r2SCAN on r2SCAN+rVV10 geometries run on bare Si(100), with buckled dimers (p(2×2)), surface Si atom (bonded to 3 Si, and to Si of the adsorbate; 0.4 Å below the adsorbate-free surface's top heavy atom; one of 2 alike) beside intact adsorbed SiCl2, coverage 0.85 per nm² (remark: at best metastable, as a reacted form is lower) finished: ground-state q_Bader(Si) = -0.10 e, QTAIM charge of Si in the presence of the core hole, including the hole's charge = -1.32 e, spread of the Si 2p3/2 initial-state shifts across like atoms (highest minus lowest) = 0.11 eV
r2SCAN on r2SCAN+rVV10 geometries run on α-cristobalite SiO₂(101) surface with 4.9 single silanol groups per nm², Si atom (in C2H8NSi; bonded to 2 H and N, and to O of the surface) of the adsorbed product of the step O-SiH(NMe2)2* → O-SiH2(NMe2)* + MeN=CH2 (earlier: SiH(NMe2)3 binds at O-H and loses NMe2 as HNMe2), adsorbed at an areal density of 0.61/nm² (remark: the product may have lower forms) finished: ground-state q_Bader(Si) = 2.90 e, QTAIM charge of Si in the presence of the core hole, including the hole's charge = 2.49 e, Bader electrons gained by the adsorbate upon core-hole creation (overestimates the charge transfer) = 0.23